{"formula": "intermetallic Pt2Hg (10-10)", "sg": "P-3m1, No. 164", "xc": "r²SCAN+rVV10", "E_surf [J/m²]": 1.10}
{"formula": "mercury zinc beryllium telluride (HgZn2Be7Te10)", "sg": "P-4m2, No. 115", "xc": "r²SCAN+rVV10", "ΔE_f [eV/atom]": -0.42}